compound  system  functional  remark  zinc 2p3/2 core-electron binding energy shift (ΔCEBE) from the same level in the substrate [eV]  initial-state contribution to the Zn 2p3/2 core-level shift relative to the substrate peak [eV]
hydroxylated wurtzite ZnO(0001), with 5.6 bridging OH per nm²  surface Zn atom (bonded to 3 O, and to P of the adsorbate; 1.4 Å below the adsorbate-free surface's top heavy atom) beside intact adsorbed PH3, coverage 0.92 per nm²  r²SCAN ΔSCF on r²SCAN+rVV10 geometries  its lab check passed, but had no case like this; the slab has an unscreened polarization field; the slab's own field lowers the top's lines by roughly 0.2 eV against the substrate's; a bond of the surface opens  0.45  0.69